{"compound": "tetragonal Pb5S2Se2Te(100) surface", "space_group": "I4mm", "system": "8.6 Å thick film", "method": "DFT-PBEsol", "average nearest-neighbour interatomic distance [Å]": 2.818, "slab thickness d between the centres of the outermost atoms [Å]": 8.101, "shortest interatomic contact [Å]": 2.743}
{"compound": "orthorhombic PtCuAl4(110) surface", "space_group": "Cmme", "system": "8.9 Å thick film", "method": "DFT-PBEsol", "average nearest-neighbour interatomic distance [Å]": 2.496, "slab thickness d between the centres of the outermost atoms [Å]": 7.328, "shortest interatomic contact [Å]": 2.455}
{"compound": "LiSi2N3", "system": "(110) surface slab, thickness ≈ 9 Å, indices referred to the ordered cell, Ag substituted for the outermost Li", "method": "DFT-PBE", "average nearest-neighbour interatomic distance [Å]": 1.776, "out-of-plane distance between the outermost atoms [Å]": 8.750, "dNN between a substituted site and the rest of the film [Å]": 2.260}
{"compound": "GaAlN2", "space_group": "Pmn21", "system": "(100) surface, 4.8 Å film", "method": "DFT-PBE", "average nearest-neighbour interatomic distance [Å]": 1.850, "slab thickness d between the centres of the outermost atoms [Å]": 3.259, "shortest interatomic contact [Å]": 1.803}
{"compound": "cubic IrCoAl2(110) surface", "space_group": "Fm-3m", "system": "6.2 Å thick film", "method": "DFT-PBEsol", "average nearest-neighbour interatomic distance [Å]": 2.489, "slab thickness d between the centres of the outermost atoms [Å]": 4.280, "shortest interatomic contact [Å]": 2.442}
{"compound": "tetragonal Sr2Bi(100) surface", "space_group": "I4/mmm", "system": "10.1 Å thick film", "method": "DFT-PBEsol", "average nearest-neighbour interatomic distance [Å]": 3.357, "slab thickness d between the centres of the outermost atoms [Å]": 8.863, "shortest interatomic contact [Å]": 3.203}
{"compound": "L10 PdAu", "space_group": "P4/mmm", "system": "(110) surface, 10.0 Å film", "method": "DFT-PBEsol", "average nearest-neighbour interatomic distance [Å]": 2.788, "slab thickness d between the centres of the outermost atoms [Å]": 7.984, "shortest interatomic contact [Å]": 2.771}
{"compound": "Fe4S2TeSe", "system": "sheet", "method": "DFT-PBE", "remark": "doubtful", "average nearest-neighbour interatomic distance [Å]": 2.226, "out-of-plane distance between the outermost atoms [Å]": 2.796, "unit-cell parameter a [Å]": 5.209, "mean nearest-neighbour (NN) distance of selenium for a coordination number of 4 [Å]": 2.316, "mean nearest-neighbour (NN) distance of tellurium for a coordination number of 4 [Å]": 2.485}
{"compound": "orthorhombic AuSn2Sb2(100) surface", "space_group": "Aea2", "system": "13.1 Å thick film", "method": "DFT-PBEsol", "average nearest-neighbour interatomic distance [Å]": 2.753, "slab thickness d between the centres of the outermost atoms [Å]": 12.01, "shortest interatomic contact [Å]": 2.724}
{"compound": "GaSb (gallium antimonide)", "system": "(110) surface slab, approximately 9 Å thick, with P on the outermost Sb sites", "method": "DFT-PBE", "average nearest-neighbour interatomic distance [Å]": 2.488, "out-of-plane distance between the outermost atoms [Å]": 6.353, "dNN between a substituted site and the rest of the film [Å]": 2.383}
{"compound": "HfO2 (hafnium dioxide)", "system": "(001) surface slab, approximately 8 Å thick, with Ta on the outermost Hf sites", "method": "DFT-PBEsol", "average nearest-neighbour interatomic distance [Å]": 1.952, "out-of-plane distance between the outermost atoms [Å]": 6.276, "dNN between a substituted site and the rest of the film [Å]": 1.895}
{"compound": "InN (indium(III) nitride)", "system": "(10-10) surface, 15.3 Å thick film", "method": "DFT-PBEsol", "average nearest-neighbour interatomic distance [Å]": 2.118, "slab thickness d between the centres of the outermost atoms [Å]": 13.30, "shortest interatomic contact [Å]": 2.039}